At the HSE06 (partly with r²SCAN force constants) + T-matrix and Boltzmann transport level, Co_Zn in wurtzite ZnO (P63mc) (charge state 0, 3 unpaired spins, defect concentration 1e20 cm⁻³) (remark: the same calculation in r2SCAN missed its lab check; leaves out scattering by the defect's spin or reorientation; the change in the bonds probably reaches beyond the atoms calculated; the longest shear waves are probably too slow) shows a ⟨τph-def⁻¹⟩ at 0.5 THz (mass difference only) of 0.00011 ns⁻¹ and a ⟨τph-def⁻¹⟩ at 1 THz (mass difference only) of 0.0016 ns⁻¹.
According to r²SCAN + T-matrix and Boltzmann transport, P_O in rhombohedral ZnInGaO4 (R3m) (ordered model, off-center P at the O site with 3 Ga and 1 Zn neighbors, q = +1, defect density 1e20 cm⁻³, without phonon-carrier scattering) (remark: this method missed its lab check on dopants that give free carriers; the real, disordered material conducts heat much less well) has a ⟨τph-def⁻¹⟩ at 1.5 THz (mass difference only) of 0.024 ns⁻¹.
At the r²SCAN + T-matrix and Boltzmann transport level, As on O's site in alpha-Al2O3 (R-3c) (neutral, 1 unpaired electron, 1e20 defects/cm³) (remark: this method missed its lab check; leaves out scattering by the defect's spin or reorientation) shows a ⟨τph-def⁻¹⟩ at 2 THz (mass difference only) of 0.39 ns⁻¹, a ⟨τph-def⁻¹⟩ at 3 THz (mass difference only) of 2.7 ns⁻¹, a ⟨τph-def⁻¹⟩ at 4 THz (mass difference only) of 14 ns⁻¹, a ⟨τph-def⁻¹⟩ at 6 THz (mass difference only) of 130 ns⁻¹, a ⟨τph-def⁻¹⟩ at 8 THz (mass difference only) of 70 ns⁻¹ and a ⟨τph-def⁻¹⟩ at 12 THz (mass difference only) of 30 ns⁻¹.
At the PBEsol (partly with r²SCAN force constants) + T-matrix and Boltzmann transport level, Bi_Ga in β-Ga2O3 (oct. Ga site, uncharged, defect conc. 1E20/cm³) (remark: the same calculation in r2SCAN missed its lab check; the longest shear waves are probably too slow) shows a ⟨τph-def⁻¹⟩ at 1 THz (mass difference only) of 0.46 ns⁻¹.
At the PBEsol (partly with r²SCAN force constants) + T-matrix and Boltzmann transport level, Nb_Ge in alpha-Ge (1×10²⁰ cm⁻³ defects in the +1 charge state, Nb displaced on relaxation into an interstitial–vacancy-like pair, without phonon–carrier scattering) (remark: the same calculation in r2SCAN missed its lab check on dopants that give free carriers; rough, as its electronic state depends on the k-points; the host's gap nearly or wholly closes in this functional; rough, as an atom is too loosely held to be harmonic; the force constants are rough; sensitive to a small gap between the defect's levels) shows a ⟨τph-def⁻¹⟩ at 0.5 THz (mass difference only) of 0.0011 ns⁻¹, a ⟨τph-def⁻¹⟩ at 1 THz (mass difference only) of 0.022 ns⁻¹, a ⟨τph-def⁻¹⟩ at 1.5 THz (mass difference only) of 0.24 ns⁻¹, a ⟨τph-def⁻¹⟩ at 2 THz (mass difference only) of 2.0 ns⁻¹, a ⟨τph-def⁻¹⟩ at 3 THz (mass difference only) of 2.1 ns⁻¹ and a ⟨τph-def⁻¹⟩ at 4 THz (mass difference only) of 0.62 ns⁻¹.
At the r²SCAN + T-matrix and Boltzmann transport level, P_Zn in cubic ZnTe (F-43m) (charge +1, defect conc. 1E20 cm-3, w/o free-carrier scattering) (remark: this method missed its lab check on dopants that give free carriers) shows a ⟨τph-def⁻¹⟩ at 0.5 THz (mass difference only) of 0.0065 ns⁻¹, a ⟨τph-def⁻¹⟩ at 1 THz (mass difference only) of 0.16 ns⁻¹, a ⟨τph-def⁻¹⟩ at 1.5 THz (mass difference only) of 2.1 ns⁻¹ and a ⟨τph-def⁻¹⟩ at 2 THz (mass difference only) of 8.2 ns⁻¹.
At the PBEsol (partly with r²SCAN force constants) + T-matrix and Boltzmann transport level, Si_Al in cubic AlSb (1×10²⁰ cm⁻³ defects in the -1 charge state, Si displaced on relaxation into an interstitial–vacancy-like pair, without phonon–carrier scattering) (remark: the same calculation in r2SCAN missed its lab check on dopants that give free carriers; from a small supercell, whose images affect the defect strongly) shows a ⟨τph-def⁻¹⟩ at 0.5 THz (mass difference only) of 6.9e-06 ns⁻¹, a ⟨τph-def⁻¹⟩ at 1 THz (mass difference only) of 0.00015 ns⁻¹, a ⟨τph-def⁻¹⟩ at 1.5 THz (mass difference only) of 0.0023 ns⁻¹, a ⟨τph-def⁻¹⟩ at 2 THz (mass difference only) of 0.0081 ns⁻¹ and a ⟨τph-def⁻¹⟩ at 3 THz (mass difference only) of 0.0031 ns⁻¹.
According to HSE06 (partly with r²SCAN force constants) + T-matrix and Boltzmann transport, Mn_In in zinc-blende InAs (F-43m) (defect conc. 1E20/cm3, q = -1, 5 unpaired e⁻, excl. free-carrier scattering) (remark: the same calculation in r2SCAN missed its lab check on dopants that give free carriers; leaves out scattering by the defect's spin or reorientation; the change in the bonds probably reaches beyond the atoms calculated) has a ⟨τph-def⁻¹⟩ at 0.5 THz (mass difference only) of 0.015 ns⁻¹, a ⟨τph-def⁻¹⟩ at 1 THz (mass difference only) of 0.33 ns⁻¹, a ⟨τph-def⁻¹⟩ at 1.5 THz (mass difference only) of 3.8 ns⁻¹ and a ⟨τph-def⁻¹⟩ at 2 THz (mass difference only) of 22 ns⁻¹.